First-principles data

The band of the bend of GaH bonded to three N (9 modes per cell) on GaN(0001), with H on three in four of the top Ga atoms (1.0 nm² cell) was studied in r2SCAN+rVV10 (remark: the slab has an unscreened polarization field), where its intensity-weighted band centre (harmonic) equals 550 cm^-1 and its harmonic frequency ω of the deuterated analog (D for H) equals 390 cm^-1.

Within unimolecular rate theory on CCSD(T)//PBE0-D3(BJ), gaseous CH3NCH2 (10 Pa in 100 Pa of N2) (remark: the same calculation in ωB97M-V missed its lab check on main-group rates; faster routes may be missing) is found to have a log10 of the upper limit to the total single-step unimolecular decomposition rate in s⁻¹ at 100 °C of -24.9, a log10 of the upper limit to the total single-step unimolecular decomposition rate in s⁻¹ at 200 °C of -16.4, a log10 of the upper limit to the total single-step unimolecular decomposition rate in s⁻¹ at 300 °C of -10.9, a log10 of the upper limit to the total single-step unimolecular decomposition rate in s⁻¹ at 400 °C of -7.2 and a temperature giving an upper bound of 0.01 s⁻¹ on the total first-order rate constant for one-step unimolecular decomposition of 620 °C.

gaseous HfCl⁻ (triplet, anion of: hafnium monochloride) was studied in ωB97X-D3(BJ), where its Hf–Cl separation equals 2.449 Å.

Within PBEsol, a Hf dopant on a Si site in cobalt disilicide (space group Fm-3m) (remark: not checked against measurements) is found to have a ΔEf relative to the most stable Hf site (Co-rich limit set by E_f = 0 for a native defect) of 0.03 eV, a ΔEf relative to the most stable Hf site (Si-rich limit set by E_f = 0 for a native defect) of 0.46 eV and a formation energy relative to the most stable Hf site, at the midpoint of the chemical potential range of 0.25 eV.

BHN(C(CH3)(NCH(CH3)2))(CH(CH3)2)* → iPr-amd* + BH* on Co(0001) (iPr-amd: N,N'-diisopropylacetamidinate) was studied in harmonic transition-state theory on r2SCAN+rVV10//rev-vdW-DF2 (remark: the same calculation in rev-vdW-DF2 missed its lab check on barriers), where its lg(k_rev/s⁻¹) at 300 °C, site-normalised, unit coverages equals 9.1.

Within optB88-vdW//rev-vdW-DF2, the reaction CCH2CH2C* + O* → CCH2CHC* + OH* on Ir(111) (remark: not checked against measurements) is found to have a reaction energy with each species adsorbed separately of 0.60 eV.

The reaction [C6H6N]* + MoOF4 → F* + [C6H6N]MoOF3 at a full inhibitor layer of aniline (bound by aniline + OH* → C6H6N* + H2O; 4.5 per nm²) on non-crystalline Al2O3 with 7.2 surface OH groups per square nanometer (1.11 nm² cell) was studied in HSE06-D3(BJ)//r2SCAN+rVV10 (remark: not checked against measurements; in the adsorbed product the ligand only bridges to the surface; one patch of a glass that a learned potential made; the slab has a lower form), where its reaction energy from the separated reactants to the adsorbed products equals -0.90 eV.

Within optB88-vdW//r2SCAN+rVV10, the reaction [C2H3O2]* + HfCl4 → Cl* + [C2H3O2]HfCl3* at a full inhibitor layer of acetic acid (bound by AcOH → C2H3O2* + ½ H2; 7.4 per nm²) on W (110), bare (1.48 nm² cell) (remark: not checked against measurements; a chelated product may be lower) is found to have a reaction energy from the separated reactants to the adsorbed products of -1.11 eV.

Within RPBE//rev-vdW-DF2, the loss of one H atom from adsorbed CH3C(C)CCH2 to the Ru(0001) surface, leaving CH3C(C)CCH* and H* is found to have an intrinsic activation energy of the surface step, from the adsorbed reactant of 0.42 eV.

a neutral Nb atom interacting with a neutral Tc atom in vacuum (lowest electronic state found, relative to the separate atoms) was studied in scalar-relativistic r2SCAN (remark: not checked against measurements), where its interaction energy at a separation of 0.7 Å equals 858.9 eV, its interaction energy at a separation of 0.8 Å equals 513.7 eV and its interaction energy at a separation of 0.9 Å equals 301.6 eV.

An O atom (neighbours Ga at 1.86 Å (which has 5 O), Ga at 1.88 Å (4 O), In at 2.31 Å (4 O), In at 2.42 Å (6 O); 3.77 Å from the defect) at an O vacancy (charge 0; the missing O was bonded to 3 In and 1 Zn; nearest metals In at 1.7 Å, Zn at 1.7 Å, In at 2.3 Å, In at 2.6 Å and Ga at 3.6 Å) in amorphous form of InGaZnO4 was studied in r²SCAN (remark: such values missed their lab check; a learned potential made the glass), where its electric quadrupole coupling constant C_Q of the O-17 nucleus equals -1.50 MHz and its EFG asymmetry parameter η equals 0.83.

Within LC-ωPBE-D3(BJ)/SMD//B3LYP-D4, oxidative attack by aqueous H2O2 on the Ge–H bond of the Ge model cluster GeH(GeH3)(OH)-H (3 further explicit waters, etchant at 1 mol/L, one-step oxidation) (remark: this method missed its lab check; the change with temperature is unreliable; B3LYP-D4 and ωB97M-V disagree, so the saddle may be misplaced; ωB97M-V's barriers for Ge and SiGe are far above those from measured etch rates) is found to have a log10(k_Eyring/s⁻¹) per bond at 80 °C with 1 mol/L etchant of -15.8.

Within RPBE, a Si dangling bond (backed by three Si, a model of the Pb1 centre) near the interface of Si4O5N2 on Si(001) (1.0 Å into the Si from interface 2, total charge 0, reaction: Si• + NH3 → Si-NH2 + H) (remark: one path at one site in one model; the bonds that change differ from those named; the released atom ends up bonded, not free; not checked against measurements) is found to have a final-state energy relative to the isolated neutral dangling bond and gas-phase NH3 of 1.33 eV.

the reaction CHOH* → HCO* + H* on Mo(111) was studied in rev-vdW-DF2 (remark: this method missed its lab check), where its intrinsic activation energy of the surface step, from the adsorbed reactant equals 0.38 eV.

Within optB88-vdW//rev-vdW-DF2, the (210) surface of rhodium aluminide (space group Pm-3m) (outer planes as cut: Rh/Al/Rh/Al at depths of 0.0/0.7/1.3/2.0 Å) (remark: not checked against measurements) is found to have a surface energy (at mid-range chemical potentials) of 2.4 J/m².

The etch step (*Si)SiCl3 + Cl2(g) → *SiCl + SiCl4(g) (Cl2 breaking the last Si-Si back bond) on Si(111) with one H on each top Si atom (1.15 nm² cell) was studied in HSE06-D3(BJ)//r2SCAN+rVV10 (remark: r2SCAN+rVV10 missed its lab check on barriers; a lower path may exist), where its activation energy from the adsorbed state equals 1.36 eV, its ETS − E_separated reactants equals 1.07 eV, its ETS − E_products(ads) equals 4.32 eV and its overall barrier including desorption (largest rise from any state to a later one) equals 1.36 eV.

Within LC-ωPBE-D3(BJ)/SMD//B3LYP-D4 with no outer waters, the aqueous conversion of [Ti(C4H4O6)(OH)2(H2O)2] (distorted octahedral, singlet, ligand bound by 1 alcohol O and 1 carboxyl O, protonated at alcohol O and carboxyl O) to [Ti(C4H4O6)(OH)2(H2O)] (octahedral, singlet, ligand bound by 1 alcohol OH and 2 carboxyl O, protonated at alcohol O and coordinated alcohol O) (balanced by liquid water; ligand, in any protonation state: L-tartrate) (remark: not checked against measurements) is found to have a standard Gibbs energy difference (products − reactants) at 25 °C of 5.0 kJ/mol.

Within r2SCAN-D4//ωB97X-D3(BJ), gaseous PH2(OSiMe3) (name: (trimethylsiloxy)phosphine) (remark: not checked against measurements; the ion is at best metastable) is found to have an adiabatic electron affinity (EA_a) of -0.30 eV and an anion vertical electron detachment energy (VEDE) of 2.04 eV.

Random substitution of silicon by phosphorus in tungsten disilicide (space group I4/mmm) (5.8 per 100 lattice sites, or 9% of the Si sites) was studied in LDA on PBEsol geometries, where its electronic density of states at the Fermi energy, N(EF) equals 0.18 states/(eV atom).

Within r2SCAN+rVV10 on r2SCAN geometries, an extra Zn atom in fluorosilicate glass (SiOF) with 7% F (charge 0, mean over cells' lowest sites) (remark: not checked against measurements; the glass is a bond-switching model) is found to have a heat of solution relative to bulk Zn of 1.37 eV and a formation energy with μ_Zn set to the energy of an isolated Zn atom of -0.31 eV.

Within LAK on r2SCAN geometries, a Ga atom (bonded to 5 O; 2.76 Å from the defect) at interstitial H (charge -1; as a hydroxyl; nearest metals Ga at 2.5 Å, In at 2.5 Å, Ga at 2.5 Å, Ga at 2.8 Å and In at 2.9 Å) in amorphous In-Ga-O with In:Ga = 1:5 (remark: such values missed their lab check; a learned potential made the glass; metals trap two of the electrons, and in HSE06 such forms are almost never as stable as charge +1) is found to have a ⁷¹Ga NMR quadrupolar coupling parameter C_Q of 22.3 MHz.

The reaction Mo(PhEt)* + H2 → Mo(H2)* + PhEt (with further changes of bonds, with the co-reactant's H-H bond parted) on amorphous Si3N4 with 4.3 NH2 and 4.3 NH per nm², carrying the product of Mo(PhEt)2 → Mo(PhEt)* + PhEt (1.16 nm² cell, gas at 10 Pa) was studied in transition-state theory on HSE06-D3(BJ)//r2SCAN+rVV10 (remark: not checked against measurements; its edge-sharing tetrahedra may be unusually reactive; one patch of a glass that a learned potential made; other bonds change too; the precursor's own reaction is doubtful; the slab has a lower form), where its Arrhenius activation energy for desorption of the gaseous product at 250 °C equals 0.52 eV and its common logarithm of k_des in s⁻¹ for the volatile product at 250 °C equals 12.4.

Within LAK on r2SCAN geometries, P63mc GaN containing 1.2×10²¹ cm⁻³ of Ge_Ga substitutional defects (2.78% of Ga sites) (periodic array of neutral dopants, at the undoped r2SCAN lattice, no spin-orbit coupling) (remark: not checked against measurements) is found to have a ratio of doped to pristine band group velocity at the Fermi level, with supercell folding corrected for of 1, a spectral weight of the unfolded band at the Fermi surface of 96 %, a relative Ge weight in the band's Fermi-surface states of 3.1 % and a site-projected band weight at the Fermi surface (replaced atom, before doping) of 1.0 %.

Within one-shot HSE06 on r2SCAN+rVV10 orbitals and geometries, a free-standing (100) slab of monoclinic (P21/c) HfO2 with 6 cation layers (bare) (remark: this method missed its lab check; the k-mesh can miss a band edge) is found to have an ionization energy from the bulk VBM averaged over both surfaces of 8.67 eV.